Computed values

Q: What does r²SCAN give for scandium tin oxide (Sc₃SnO) (P4/mbm)?
A: The vibrational free energy F_vib at T = 50 K is 40 meV/atom, the vibrational free energy F_vib at T = 100 K is 37 meV/atom, the vibrational free energy F_vib at T = 200 K is 23 meV/atom, the vibrational free energy F_vib at T = 298 K is -2 meV/atom, the vibrational free energy F_vib at T = 600 K is -118 meV/atom and the vibrational free energy F_vib at T = 1000 K is -331 meV/atom.

Task: estimate the r2SCAN+rVV10 result for BaAl₂S₄ (barium aluminum sulfide) (I422).
Answer: vibrational free energy F_vib at T = 50 K 46 meV/atom, vibrational free energy F_vib at T = 100 K 42 meV/atom, vibrational free energy F_vib at T = 200 K 27 meV/atom, vibrational free energy F_vib at T = 298 K 3 meV/atom, vibrational free energy F_vib at T = 600 K -112 meV/atom and vibrational free energy F_vib at T = 1000 K -322 meV/atom

Q: What does r²SCAN give for EuTaO₄ (europium tantalate) (P2/c)?
A: The vibrational free energy F_vib at T = 50 K is 65 meV/atom, the vibrational free energy F_vib at T = 100 K is 63 meV/atom, the vibrational free energy F_vib at T = 200 K is 53 meV/atom, the vibrational free energy F_vib at T = 298 K is 36 meV/atom, the vibrational free energy F_vib at T = 600 K is -54 meV/atom and the vibrational free energy F_vib at T = 1000 K is -228 meV/atom.

Q: What does r2SCAN+rVV10 give for LiUO2(AsO4)·4H2O (P4/n)?
A: The vibrational free energy F_vib at T = 50 K is 164 meV/atom, the vibrational free energy F_vib at T = 100 K is 162 meV/atom, the vibrational free energy F_vib at T = 200 K is 154 meV/atom, the vibrational free energy F_vib at T = 298 K is 140 meV/atom, the vibrational free energy F_vib at T = 600 K is 71 meV/atom and the vibrational free energy F_vib at T = 1000 K is -66 meV/atom.

Task: estimate the r2SCAN+rVV10 result for K₂NaBP₂ (C2/m).
Answer: vibrational free energy F_vib at T = 50 K 42 meV/atom, vibrational free energy F_vib at T = 100 K 38 meV/atom, vibrational free energy F_vib at T = 200 K 18 meV/atom, vibrational free energy F_vib at T = 298 K -12 meV/atom, vibrational free energy F_vib at T = 600 K -145 meV/atom and vibrational free energy F_vib at T = 1000 K -377 meV/atom

Task: estimate the r2SCAN+rVV10 result for silver gold aluminum telluride (AgAuAl₂Te₄) (I-4).
Answer: vibrational free energy F_vib at T = 50 K 24 meV/atom, vibrational free energy F_vib at T = 100 K 17 meV/atom, vibrational free energy F_vib at T = 200 K -11 meV/atom, vibrational free energy F_vib at T = 298 K -51 meV/atom, vibrational free energy F_vib at T = 600 K -214 meV/atom and vibrational free energy F_vib at T = 1000 K -489 meV/atom

Q: What does r2SCAN+U give for Cu2FeAsO6 (P1)?
A: The vibrational free energy F_vib at T = 50 K is 67 meV/atom, the vibrational free energy F_vib at T = 100 K is 66 meV/atom, the vibrational free energy F_vib at T = 200 K is 58 meV/atom, the vibrational free energy F_vib at T = 298 K is 43 meV/atom, the vibrational free energy F_vib at T = 600 K is -38 meV/atom and the vibrational free energy F_vib at T = 1000 K is -202 meV/atom.

Task: estimate the r2SCAN+U result for La2NiO4 (P42/ncm).
Answer: vibrational free energy F_vib at T = 50 K 50 meV/atom, vibrational free energy F_vib at T = 100 K 48 meV/atom, vibrational free energy F_vib at T = 200 K 35 meV/atom, vibrational free energy F_vib at T = 298 K 14 meV/atom, vibrational free energy F_vib at T = 600 K -92 meV/atom and vibrational free energy F_vib at T = 1000 K -289 meV/atom

Q: What does r2SCAN+rVV10 give for AtCl₃ (Cmc2₁)?
A: The vibrational free energy F_vib at T = 50 K is 23 meV/atom, the vibrational free energy F_vib at T = 100 K is 16 meV/atom, the vibrational free energy F_vib at T = 200 K is -13 meV/atom, the vibrational free energy F_vib at T = 298 K is -52 meV/atom, the vibrational free energy F_vib at T = 600 K is -216 meV/atom and the vibrational free energy F_vib at T = 1000 K is -493 meV/atom.

Task: estimate the r²SCAN result for zinc chromium selenide (ZnCr₅Se₈) (F-43m).
Answer: vibrational free energy F_vib at T = 50 K 31 meV/atom, vibrational free energy F_vib at T = 100 K 28 meV/atom, vibrational free energy F_vib at T = 200 K 9 meV/atom, vibrational free energy F_vib at T = 298 K -20 meV/atom, vibrational free energy F_vib at T = 600 K -152 meV/atom and vibrational free energy F_vib at T = 1000 K -387 meV/atom

Q: What does r2SCAN+rVV10 give for Sb₄Te₃ (R-3m)?
A: The vibrational free energy F_vib at T = 50 K is 16 meV/atom, the vibrational free energy F_vib at T = 100 K is 7 meV/atom, the vibrational free energy F_vib at T = 200 K is -25 meV/atom, the vibrational free energy F_vib at T = 298 K is -68 meV/atom, the vibrational free energy F_vib at T = 600 K is -247 meV/atom and the vibrational free energy F_vib at T = 1000 K is -544 meV/atom.

Q: What does r2SCAN+U give for barium yttrium manganese oxide (Ba₄YMn₃O₁₂) (R-3m)?
A: The vibrational free energy F_vib at T = 50 K is 56 meV/atom, the vibrational free energy F_vib at T = 100 K is 54 meV/atom, the vibrational free energy F_vib at T = 200 K is 41 meV/atom, the vibrational free energy F_vib at T = 298 K is 21 meV/atom, the vibrational free energy F_vib at T = 600 K is -80 meV/atom and the vibrational free energy F_vib at T = 1000 K is -271 meV/atom.

Task: estimate the r²SCAN result for Fe₆Ge₂Si (P-62m).
Answer: vibrational free energy F_vib at T = 50 K 40 meV/atom, vibrational free energy F_vib at T = 100 K 38 meV/atom, vibrational free energy F_vib at T = 200 K 23 meV/atom, vibrational free energy F_vib at T = 298 K -1 meV/atom, vibrational free energy F_vib at T = 600 K -117 meV/atom and vibrational free energy F_vib at T = 1000 K -328 meV/atom

Q: What does r²SCAN give for intermetallic ScCo (Pm-3m)?
A: The vibrational free energy F_vib at T = 50 K is 36 meV/atom, the vibrational free energy F_vib at T = 100 K is 34 meV/atom, the vibrational free energy F_vib at T = 200 K is 19 meV/atom, the vibrational free energy F_vib at T = 298 K is -6 meV/atom, the vibrational free energy F_vib at T = 600 K is -125 meV/atom and the vibrational free energy F_vib at T = 1000 K is -342 meV/atom.

Q: What does r²SCAN give for LaAgOSe (P4/nmm)?
A: The vibrational free energy F_vib at T = 50 K is 31 meV/atom, the vibrational free energy F_vib at T = 100 K is 26 meV/atom, the vibrational free energy F_vib at T = 200 K is 3 meV/atom, the vibrational free energy F_vib at T = 298 K is -30 meV/atom, the vibrational free energy F_vib at T = 600 K is -173 meV/atom and the vibrational free energy F_vib at T = 1000 K is -423 meV/atom.

Task: estimate the r2SCAN+rVV10 result for RbCuThS3 (Cmcm).
Answer: vibrational free energy F_vib at T = 50 K 30 meV/atom, vibrational free energy F_vib at T = 100 K 25 meV/atom, vibrational free energy F_vib at T = 200 K 3 meV/atom, vibrational free energy F_vib at T = 298 K -29 meV/atom, vibrational free energy F_vib at T = 600 K -170 meV/atom and vibrational free energy F_vib at T = 1000 K -417 meV/atom